Calculated properties

Formula, Case, Theory, Remark, Result
amorphous InGaZnO4, "Zn atom (bonded to 4 O; 3.52 Å from the defect) at an O vacancy holding one H (charge +1; as H on metal; the missing O was bonded to 1 In, 1 Ga and 1 Zn; nearest metals Ga at 2.0 Å, Zn at 2.0 Å, In at 2.5 Å, Zn at 3.2 Å and In at 3.4 Å)", DFT-r2SCAN, "not checked against measurements; a learned potential made the glass; without the cell's charged background, about 0.2 eV higher per unit of positive charge; with the core hole its sign may differ", initial-state contribution to the Zn 1s binding energy shift from the average over Zn atoms in the defect-free film -0.46 eV; initial-state Zn 1s core-level shift (CLS) from the same atom's binding energy in the pristine structure -0.54 eV
amorphous 5:1:3 indium-gallium-zinc oxide, "Zn atom (bonded to 3 O and 1 H; to 4 O without the defect; 1.66 Å from the defect) at interstitial H (charge -1; as H on metal; nearest metals Zn at 1.6 Å, Zn at 1.7 Å, Zn at 2.9 Å, In at 2.9 Å and Ga at 3.0 Å)", DFT-r2SCAN, "not checked against measurements; a learned potential made the glass; usually not the lowest form at this charge; without the cell's charged background, about 0.2 eV higher per unit of positive charge; with the core hole its sign may differ", initial-state contribution to the Zn 1s binding energy shift from the average over Zn atoms in the defect-free film 0.32 eV; initial-state Zn 1s core-level shift (CLS) from the same atom's binding energy in the pristine structure -0.33 eV
amorphous 2:1:1 indium-gallium-zinc oxide, "Zn atom (bonded to 4 O; 3.69 Å from the defect) at an O vacancy holding one H (charge +1; as H on metal; the missing O was bonded to 2 In and 1 Ga; nearest metals In at 2.1 Å, In at 2.1 Å, Ga at 2.8 Å, Zn at 3.7 Å and Ga at 3.9 Å)", DFT-r2SCAN, "not checked against measurements; a learned potential made the glass; includes a lasting rearrangement of the glass; without the cell's charged background, about 0.2 eV higher per unit of positive charge; with the core hole its sign may differ", initial-state contribution to the Zn 1s binding energy shift from the average over Zn atoms in the defect-free film 0.09 eV; initial-state Zn 1s core-level shift (CLS) from the same atom's binding energy in the pristine structure -0.04 eV
amorphous In-Zn oxide (In:Zn = 1:3), "Zn atom (bonded to 4 O; 3.90 Å from the defect) at an O vacancy (charge 0; the missing O was bonded to 1 In and 3 Zn; nearest metals Zn at 1.8 Å, Zn at 1.8 Å, Zn at 1.8 Å, In at 2.2 Å and Zn at 3.1 Å)", DFT-r2SCAN, not checked against measurements; a learned potential made the glass; includes a lasting rearrangement of the glass; with the core hole its sign may differ, initial-state contribution to the Zn 1s binding energy shift from the average over Zn atoms in the defect-free film -0.17 eV; initial-state Zn 1s core-level shift (CLS) from the same atom's binding energy in the pristine structure -0.25 eV
amorphous 1:3:6 indium-gallium-zinc oxide, "Zn atom (with a share of the trapped electrons; neighbours O at 2.02, 2.05 and 2.12 Å; nearest metal Ga at 2.34 Å; 1.62 Å from the defect) at an O vacancy (charge 0; the missing O was bonded to 1 Ga and 2 Zn; nearest metals Ga at 1.5 Å, Zn at 1.6 Å, Zn at 2.6 Å, Ga at 2.9 Å and Zn at 3.7 Å)", DFT-r2SCAN, not checked against measurements; a learned potential made the glass; includes a lasting rearrangement of the glass; with the core hole its sign may differ, initial-state contribution to the Zn 1s binding energy shift from the average over Zn atoms in the defect-free film 0.53 eV; initial-state Zn 1s core-level shift (CLS) from the same atom's binding energy in the pristine structure -0.06 eV
amorphous 3:1:2 indium-gallium-zinc oxide, "Zn atom (neighbours O at 1.93, 1.93, 2.05 and 2.15 Å; nearest metal In at 3.10 Å), defect-free, quenched sample 3", DFT-r2SCAN, not checked against measurements; a learned potential made the glass, initial-state contribution to the Zn 1s binding energy shift from the average over Zn atoms in the defect-free film 0.12 eV
amorphous In-Ga-Zn oxide (In:Ga:Zn = 1:2:1), "Zn atom (with a share of the trapped electrons; neighbours O at 2.00, 2.02 and 2.14 Å; nearest metal Ga at 2.45 Å; 2.73 Å from the defect) at interstitial H (charge -1; as a hydroxyl; nearest metals Ga at 2.5 Å, Ga at 2.6 Å, Ga at 2.6 Å, Ga at 2.6 Å and In at 2.6 Å)", DFT-r2SCAN, "not checked against measurements; a learned potential made the glass; metals trap two of the electrons, and in HSE06 such forms are almost never as stable as charge +1; without the cell's charged background, about 0.2 eV higher per unit of positive charge; with the core hole its sign may differ", initial-state contribution to the Zn 1s binding energy shift from the average over Zn atoms in the defect-free film 0.41 eV; initial-state Zn 1s core-level shift (CLS) from the same atom's binding energy in the pristine structure 0.49 eV
amorphous 4:2:3 indium-gallium-zinc oxide, "Zn atom (with a share of the trapped electrons; neighbours O at 1.94, 2.11 and 2.11 Å; nearest metal Ga at 2.46 Å; 4.82 Å from the defect) at interstitial H (charge -1; as a hydroxyl; nearest metals In at 2.3 Å, In at 2.5 Å, Zn at 2.5 Å, In at 2.6 Å and In at 2.8 Å)", DFT-r2SCAN, "not checked against measurements; a learned potential made the glass; metals trap two of the electrons, and in HSE06 such forms are almost never as stable as charge +1; without the cell's charged background, about 0.2 eV higher per unit of positive charge; with the core hole its sign may differ", initial-state contribution to the Zn 1s binding energy shift from the average over Zn atoms in the defect-free film 0.99 eV; initial-state Zn 1s core-level shift (CLS) from the same atom's binding energy in the pristine structure 0.50 eV
amorphous In-Ga-Zn oxide (In:Ga:Zn = 2:1:3), "Zn atom (bonded to 4 O; 2.40 Å from the defect) at interstitial H (charge -1; as a hydroxyl; nearest metals Zn at 2.4 Å, Zn at 2.6 Å, In at 2.7 Å, In at 2.7 Å and Zn at 2.8 Å)", DFT-r2SCAN, "not checked against measurements; a learned potential made the glass; it may ionize in a larger cell; metals trap two of the electrons, and in HSE06 such forms are almost never as stable as charge +1; includes a lasting rearrangement of the glass; without the cell's charged background, about 0.2 eV higher per unit of positive charge; with the core hole its sign may differ", initial-state contribution to the Zn 1s binding energy shift from the average over Zn atoms in the defect-free film 0.08 eV; initial-state Zn 1s core-level shift (CLS) from the same atom's binding energy in the pristine structure 0.17 eV
amorphous 1:3:2 indium-gallium-zinc oxide, "Zn atom (bonded to 5 O; 3.66 Å from the defect) at interstitial H (charge -1; as a hydroxyl; nearest metals Ga at 2.4 Å, Zn at 2.5 Å, In at 3.1 Å, Ga at 3.4 Å and Zn at 3.7 Å)", DFT-r2SCAN, "not checked against measurements; a learned potential made the glass; it may ionize in a larger cell; metals trap two of the electrons, and in HSE06 such forms are almost never as stable as charge +1; without the cell's charged background, about 0.2 eV higher per unit of positive charge; with the core hole its sign may differ", initial-state contribution to the Zn 1s binding energy shift from the average over Zn atoms in the defect-free film -0.28 eV; initial-state Zn 1s core-level shift (CLS) from the same atom's binding energy in the pristine structure 0.00 eV
amorphous ternary oxide containing gallium and zinc in a mole ratio of 1 to 1, "Zn atom (bonded to 4 O; 3.83 Å from the defect) at an O vacancy (charge 0; the missing O was bonded to 2 Ga and 2 Zn; nearest metals Ga at 1.4 Å, Ga at 1.6 Å, Zn at 2.3 Å, Zn at 2.8 Å and Zn at 2.9 Å)", DFT-r2SCAN, not checked against measurements; a learned potential made the glass; with the core hole its sign may differ, initial-state contribution to the Zn 1s binding energy shift from the average over Zn atoms in the defect-free film 0.12 eV; initial-state Zn 1s core-level shift (CLS) from the same atom's binding energy in the pristine structure 0.07 eV
amorphous 1:1:4 indium-gallium-zinc oxide, "Zn atom (bonded to 4 O; 3.85 Å from the defect) at interstitial H (charge -1; as H on metal; nearest metals Ga at 1.6 Å, In at 2.2 Å, Zn at 2.5 Å, In at 3.4 Å and Ga at 3.5 Å)", DFT-r2SCAN, "not checked against measurements; a learned potential made the glass; usually not the lowest form at this charge; includes a lasting rearrangement of the glass; without the cell's charged background, about 0.2 eV higher per unit of positive charge; with the core hole its sign may differ", initial-state contribution to the Zn 1s binding energy shift from the average over Zn atoms in the defect-free film -0.02 eV; initial-state Zn 1s core-level shift (CLS) from the same atom's binding energy in the pristine structure -0.03 eV